Simulation summary

formula & system & theory & remark & result \\
\hline
bilayer of GaSe-type Ga2SSe (S-Ga-Ga-Se from the bottom) on GaSe in AbbA AccA stacking & stacking order: bottom → top, anions: uppercase, in-plane lattices: strained to match & rev-vdW-DF2 & not checked against measurements; sensitive to the choice of valence shells & energy relative to AbbA BaaB stacking 64.62 meV per unit cell; interlayer spacing between the facing atomic planes 3.810 Å \\
bilayer of GaSe-type Ga2SSe (Se-Ga-Ga-S from the bottom) on GaS with its upper layer shifted 5/6 of the cell's long diagonal from AbbA AccA stacking & sites lettered from the bottom, anions in capitals, strained to a common lattice, AbbA BaaB is at 1/3 & r²SCAN+rVV10 & not checked against measurements & energy relative to AbbA BaaB stacking 39.43 meV per unit cell; interlayer spacing between the facing atomic planes 3.616 Å; electrostatic potential step (vacuum above minus below) -224.6 mV \\